triclinic C$_{24}$H$_{16}$Cl$_2$Cu$_2$N$_2$O$_2$ in P$\bar{1}$ by r2SCAN+rVV10 shifted to the HSE06 gap -> refractive index at 589 nm in a direction 23° from the a axis 1.68, refractive index (589 nm, 36° from c) 2.32, real part of the refractive index at 589 nm with the electric field 40° off the b axis 2.93
monoclinic Bi$_2$IrS$_4$Br in C2/m by r2SCAN shifted to the HSE06 gap + spin-orbit coupling -> refractive index (589 nm, 9° from c) 3.42, principal refractive index at 589 nm (axis close to the bc-plane normal) 3.99, b-axis refractive index at 589 nm 4.35
rhombohedral Ba$_3$Bi$_2$ in R$\bar{3}$c by r2SCAN shifted to the HSE06 gap + spin-orbit coupling -> RI at 589 nm (polarization ⊥ c) 3.17, RI at 589 nm (along c) 2.76
trigonal ordered Na$_{0.5}$Li$_{0.5}$TaSe$_2$ in P$\bar{3}$m1 by r2SCAN shifted to the HSE06 gap -> RI at 589 nm (polarization ⊥ c) 4.95, RI at 589 nm (along c) 3.43
monoclinic Rb$_3$Au$_3$Cl$_8$ in C2/c by r2SCAN+rVV10 shifted to the HSE06 gap -> refractive index at 589 nm in a direction 37° from the a axis 0.03, b-axis refractive index at 589 nm 2.01, refractive index (589 nm, 27° from c) 2.05
monoclinic ordered BiGa$_{0.5}$Al$_{0.5}$O$_3$ in P2$_1$/c by r2SCAN shifted to the HSE06 gap -> b-axis refractive index at 589 nm 2.47, refractive index (589 nm, 6° from c) 2.51, principal refractive index at 589 nm (axis close to the bc-plane normal) 2.51
monoclinic CuNi$_2$(PO$_4$)$_2$ in P2$_1$/c by r2SCAN+U shifted to the HSE06 gap -> refractive index (589 nm, 21° from c) 1.72, refractive index at 589 nm in a direction 15° from the a axis 1.81, b-axis refractive index at 589 nm 1.83
monoclinic Fe$_2$(C$_2$O$_4$)(HPO$_4$)$_2$·4H$_2$O in P2$_1$/c by r2SCAN+U+rVV10 shifted to the HSE06 gap -> n(589 nm) nearly ⊥ ab 1.69, b-axis refractive index at 589 nm 1.71, refractive index at 589 nm in a direction 6° from the a axis 1.71